Calculated properties

Crystal & Case & Functional & Remark & Infrared band strength per cell for out-of-plane polarisation [km/mol] \\
\hline
(101)-oriented alpha-cristobalite SiO$_2$ with 4.9 Q3 Si-OH surface sites per nm² & band of the torsion of OH bonded to Si (one mode per cell) at the reacting site after the step O-H* + Si(nPr)(OMe)3 → O-Si(nPr)(OMe)2* + MeOH, 1.6 nm² cell & rev-vdW-DF2 & not checked against measurements; the product may have lower forms & 0.1 \\
fully H-covered Si(111) surface (one terminal H per first-layer Si) & band of the torsion of CH3 bonded to N (mixed with the torsion of CH3 bonded to C; Hf-N stretch of N bonded to two C and Hf; one mode per cell) at the reacting site after the step Si-H* + Hf(NEtMe)4 → Si-Hf(NEtMe)3* + HNEtMe, 1.2 nm² cell & r2SCAN+rVV10 & not checked against measurements; this method's intensities are noisy on Si and Ge, and weak ones by twofold or more; the product may have lower forms & 0.1 \\
β-Si3N4(0001) with 6.0 NH2 and 6.0 NH per nm² & band of the scissor of NH2 bonded to Si (3 modes per cell) at the reacting site after the step N-H* + Hf(NMe2)4 → N-Hf(NMe2)3* + HNMe2, 1.5 nm² cell & DFT-PBEsol & not checked against measurements; the product may have lower forms & 43 \\